| Compound | Space group | System | Theory | Theoretical smallest valence-to-conduction band gap at the same k-point [eV] |
|---|---|---|---|---|
| (100) Na₂KP surface | Pmmn, orthorhombic | 14.7 Å film | HSE12 | 1.019 |